{"formula": "GaMgSbS", "sg": "R3m", "xc": "PET-OMat-S (machine-learned potential)", "lowest optical phonon at the zone centre (negative if imaginary) [cm⁻¹]": 63.73}
{"formula": "TaMnBa2O6", "sg": "Fm-3m", "xc": "MGGAC", "density of states within about 0.2 eV of the Fermi level [states/eV per atom]": 0.174, "spin polarisation near the Fermi level [%]": 100, "largest spin moment on one atom [μB]": 3.847}